formula; space group; system; experimental value; functional; calculated energy gap [eV]
Cs4InF5; No. 79; -; -; DD-PBE0; 6.11
MgTi2Zn; P4mm; on the lattice of MgSc2Zn; -; WC; 0.00
ordered MgSe0.5Te0.5; No. 122; at a pressure of 4.5 GPa; -; DD-RSH-CAM; 4.07
In3AlAs4; Pmm2; -; -; M06-SX; 1.01
Hg3Zn3Se4Te2; No. 8; at a pressure of 1.5 GPa; -; HSE; 0.84
ordered Ba2Si0.5Ge0.5S2Se2; No. 6; uniaxially strained by -1.5% along [010]; -; HSE; 3.15
SrNiBr6; No. 166; fixed RaNiBr6 cell; -; r²SCAN; 0.00
ordered K0.5Na0.5MgSi2O5F; No. 12; -; -; HSEsol; 7.17
ordered ZnS0.25Se0.5Te0.25; No. 25; -; -; r²SCAN; 1.59
ordered MgSn0.5Si0.5As2; No. 82; -; -; r2SCAN+D3(BJ)-ATM; 1.63
MoRuNiAl; No. 216; fixed TiRuNiAl cell; -; WC; 0.00
Al3BP3As; Pmm2; -; -; HSE; 1.50
cubic indium sesquioxide; -; -; band gap 2.8 eV (indirect); DD-RSH-CAM; 3.72
ordered PbS0.75Te0.25; No. 65; -; -; r2SCAN-L; 0.48
RuPSe; No. 14; fixed RuAsSe cell; -; GGA-PBEsol; 0.31
Ni2SnSb; No. 187; (0001) biaxial strain, ε = +1.2%; -; HSE; 0.00